Simulation summary

| formula | symmetry | system | functional | remark | result |
|---|---|---|---|---|---|
| C15 YRh2 | - | (100) surface, outermost layer a half layer of Rh, subsurface Y | DFT-r2SCAN | - | outward relaxation of surface Rh atoms relative to the slab center -0.19 Å |
| YbSn | P4/mmm, #123 | (001) surface, outermost layer a half layer of Yb, subsurface Sn | DFT-r2SCAN | - | outward relaxation of surface Yb atoms relative to the slab center -0.56 Å |
| In3TeSe3 | R-3, #148 | (11-23) surface, outermost layer 2 Se, subsurface Se | r²SCAN+rVV10 | - | outward relaxation of surface Se atoms relative to the slab center 0.20 Å |
| Zr2Co | I4/mcm, #140 | (211) surface, outermost layer Co, subsurface Zr | DFT-r2SCAN | - | outward relaxation of surface Co atoms relative to the slab center -0.25 Å |
| Bi5Cu4S10 | C2/m, #12 | (001) surface, outermost layer S, subsurface Cu | DFT-r2SCAN | - | outward relaxation of surface S atoms relative to the slab center -0.20 Å |
| μ-W6Fe7 | - | (10-11) surface, outermost layer a half layer of Fe, subsurface 2 Fe | DFT-r2SCAN | - | outward relaxation of surface Fe atoms relative to the slab center -0.06 Å |
| UH12C8O6 | P-1, #2 | (001) surface, outermost layer a half layer of U, subsurface O | r²SCAN+rVV10 | - | outward relaxation of surface U atoms relative to the slab center -0.29 Å |
| Sc3SiS2 | Immm, #71 | (001) surface, outermost layer ScS, subsurface ScSi | DFT-r2SCAN | - | outward relaxation of surface Sc atoms relative to the slab center -0.18 Å; outward relaxation of surface S atoms relative to the slab center 0.04 Å |
| C16H26Cu2N4O12 | P-1, #2 | (10-1) surface, outermost layer H (out of CH3O2), subsurface H (out of H2O), CH (out of CH2O), H, C, H, 2 H, H, O, HO (out of CH2O), C, HO (out of H2O), C3N, CH2O2 (out of CH3O2) and O | r²SCAN+rVV10 | - | outward relaxation of surface H atoms relative to the slab center -0.15 Å |
| CaMg5Se6 | C2/m, #12 | (10-1) surface, outermost layer Se, subsurface CaMg5Se4 | DFT-r2SCAN | - | outward relaxation of surface Se atoms relative to the slab center 0.08 Å |
| bcc aluminum | - | (111) surface, outermost layer a half layer of Al, subsurface Al | DFT-r2SCAN | - | outward relaxation of surface Al atoms relative to the slab center -0.28 Å |
| Pd3Pt2Ag | P4/mmm, #123 | (101) surface, outermost layer PdPt, subsurface PdAg | DFT-r2SCAN | - | outward relaxation of surface Pd atoms relative to the slab center -0.13 Å; outward relaxation of surface Pt atoms relative to the slab center -0.24 Å |
| C4H7N8NaO3 | P-1 | (10-1) surface, ending in 2 N over Na | r²SCAN+rVV10 | - | outward relaxation of surface N atoms relative to the slab center -0.20 Å |
| YSn2 | Cmcm | (021) surface, ending in Sn over Sn and Y | DFT-r2SCAN | - | outward relaxation of surface Sn atoms relative to the slab center 0.02 Å |
| LaAsO | P2_1/m, #11 | (011) surface, outermost layer As, subsurface O | DFT-r2SCAN | - | outward relaxation of surface As atoms relative to the slab center -0.18 Å |
| Y2RuZn4 | P4/nmm, #129 | (100) surface, outermost layer 2 Zn, subsurface Y2Ru | DFT-r2SCAN | - | outward relaxation of surface Zn atoms relative to the slab center 0.02 Å |
| BaCu4As2 | R-3m, #166 | (10-14) surface, outermost layer Cu, subsurface Cu and As | DFT-r2SCAN | - | outward relaxation of surface Cu atoms relative to the slab center -0.52 Å |
| LuNiGa4 | Cmcm, #63 | (100) surface, outermost layer LuNiGa4, subsurface LuNiGa4 | DFT-r2SCAN | - | outward relaxation of surface Ni atoms relative to the slab center -0.08 Å; outward relaxation of surface Lu atoms relative to the slab center -0.07 Å |
| UAsTe | I4/mmm, #139 | (001) surface, outermost layer Te, subsurface U | DFT-r2SCAN | - | outward relaxation of surface Te atoms relative to the slab center -0.03 Å |
| C20H28N8Na2NiO6 | P-1, #2 | (101) surface, outermost layer 2 H, subsurface C2NH2 (out of C4ONH5), NH2, C, H, C, NH2, C2OH3 (out of C4ONH5), C2N, C2OH and O | r²SCAN+rVV10 | - | outward relaxation of surface H atoms relative to the slab center 0.02 Å |
| Ca5Si2N6 | C2/m, #12 | (001) surface, outermost layer a half layer of Ca, subsurface Si | DFT-r2SCAN | The ionisation energy lies outside the usual range, so it may be wrong | outward relaxation of surface Ca atoms relative to the slab center -0.21 Å |
| Sr2BiIrO6 | R-3, #148 | (0001) surface, outermost layer a half layer of Bi, subsurface Sr | DFT-r2SCAN | - | outward relaxation of surface Bi atoms relative to the slab center -0.18 Å |
| C15H16AgN3O3S | P-1 | (010) surface, ending in H (out of 3 H) over H, half a plane of C, C, 2 H, H, C, 2 H (out of 3 H) and C | r²SCAN+rVV10 | - | outward relaxation of surface H atoms relative to the slab center 0.02 Å |
| Chevrel-phase CuMo3S4 | P-1, #2 | (001) surface, outermost layer Cu, subsurface S | DFT-r2SCAN | - | outward relaxation of surface Cu atoms relative to the slab center -0.85 Å |
| ErMg2 | P63/mmc | (10-11) surface, ending in half a plane of Mg over 2 Mg | DFT-r2SCAN | - | outward relaxation of surface Mg atoms relative to the slab center -0.29 Å |
| FeVO4·H2O | P-1, #2 | (001) surface, outermost layer O, subsurface O and FeH2 | r²SCAN+U | - | outward relaxation of surface O atoms relative to the slab center -0.14 Å |
| TbNi2B2C | I4/mmm, #139 | (112) surface, outermost layer B, subsurface TbNi2C | DFT-r2SCAN | - | outward relaxation of surface B atoms relative to the slab center -0.19 Å |
| SrCu4Sn2 | I4/mcm | (110) surface, ending in half a plane of Sr over Sn | DFT-r2SCAN | - | outward relaxation of surface Sr atoms relative to the slab center -0.20 Å |
| trivanadium tetrasulfide | C2/m, #12 | (110) surface, outermost layer S, subsurface V, S, V, S and V | DFT-r2SCAN | - | outward relaxation of surface S atoms relative to the slab center 0.06 Å |
| PtIn6Ga2O8 | Fm-3m, #225 | (110) surface, outermost layer a half layer of In, subsurface 2 O | DFT-r2SCAN | - | outward relaxation of surface In atoms relative to the slab center -0.26 Å |
| zinc-blende BeSe | F-43m | (110) surface, ending in BeSe over BeSe | DFT-r2SCAN | - | outward relaxation of surface Be atoms relative to the slab center -0.42 Å; outward relaxation of surface Se atoms relative to the slab center 0.11 Å |
| TmCoGa5 | P4/mmm, #123 | (100) surface, outermost layer a half layer of Ga, subsurface TmCoGa2 | DFT-r2SCAN | - | outward relaxation of surface Ga atoms relative to the slab center -0.01 Å |